PBEsol gives Ga₂AlP₂Sb (I-4m2, No. 119) (remark: without LO-TO splitting) a highest-frequency Γ mode without LO–TO splitting of 410 cm-1.
PBEsol gives YGaN₂ (P-4m2, No. 115) (remark: without LO-TO splitting) a highest-frequency Γ mode without LO–TO splitting of 602 cm-1.
r2SCAN predicts that W2CSi (P-6m2) (remark: without LO-TO splitting) has a highest-frequency Γ mode without LO–TO splitting of 614 cm-1.
PET-MAD-S 1.6 (machine-learned potential) gives NbCu₂Ir (P4/mmm, No. 123) (remark: without LO-TO splitting) a highest-frequency Γ mode without LO–TO splitting of 221 cm-1.